First-principles data

Compound  Symmetry  Case  Theory  Remark  Result
PbO  Pnma  holes  r2SCAN with spin–orbit coupling  -  absolute Seebeck coefficient S(T = 900 K) at doping level N = 1e+18 cm⁻³ 764 μV K⁻¹; absolute Seebeck coefficient S(T = 900 K) at doping level N = 1e+19 cm⁻³ 566 μV K⁻¹; absolute Seebeck coefficient S(T = 900 K) at doping level N = 1e+20 cm⁻³ 371 μV K⁻¹; absolute Seebeck coefficient S(T = 900 K) at doping level N = 1e+21 cm⁻³ 198 μV K⁻¹
dicalcium cuprate  Immm  at 600 K  r2SCAN  -  median MFP of heat-carrying phonons 8.1 nm; median phonon group velocity (heat-carrying modes) 3.8 km s⁻¹; median relaxation time τ of the heat carriers 2.0 ps
Li2TaO3  Immm  -  r2SCAN  -  Li RMS displacement per axis at 298 K 0.106 angstrom; Ta RMS displacement per axis at 298 K 0.064 angstrom; O RMS displacement per axis at 298 K 0.075 angstrom
D024 TiPt3  P63/mmc  holes  r2SCAN with spin–orbit coupling  The undoped crystal's own electrons and holes change the coefficient by 10 μV/K or more up to 10²¹ per cm³ at 300 K, up to 10²¹ at 600 K and up to 10²¹ at 900 K, and the second set's often at heavier doping and lower temperature too. Those values, of which some even have their sign reversed, hang on the overlap, and on giving electrons and holes the same relaxation time. HSE06 gives these bands no gap  maximum S²σ/τ at room temperature 16 ×10¹⁰ W/(m K² s); maximum S²σ/τ at 600 K 25 ×10¹⁰ W/(m K² s); maximum S²σ/τ at 900 K 31 ×10¹⁰ W/(m K² s)
CrNb2O6  C2/c  at 600 K  r2SCAN+U  -  κ_lat 3.0 W/m·K; lattice contribution to thermal conductivity in the isotopically pure limit 3.0 W/m·K; phonon thermal conductivity for a grain size of 100 nm 2.6 W/m·K; lattice component of thermal diffusivity 1.0 mm²/s; isochoric heat capacity per unit volume 2.91 MJ/(m³ K); Cv-weighted anharmonic phonon linewidth as % of frequency 4.3
BaHfSi3O9  P-6c2  -  r2SCAN  signs depend on the cell's orientation  r22^el -0.22 pm/V
YAlSe3  Cmc21  at 600 K  r2SCAN+rVV10  -  50% quantile of the κL-weighted phonon frequency distribution 34 cm⁻¹; 90% quantile of the κL-weighted phonon frequency distribution 114 cm⁻¹
Sr2CaAs2  Ibam  -  r2SCAN with spin–orbit coupling  -  intrinsic a-axis conductivity per unit relaxation time (σa/τ) at T = 900 K 0.00038 ×10¹⁸ per Ω m s; b-axis electrical conductivity per relaxation time σ/τ of the undoped material at 900 K 0.00075 ×10¹⁸ per Ω m s; σc/τ (undoped, 900 K) 0.00065 ×10¹⁸ per Ω m s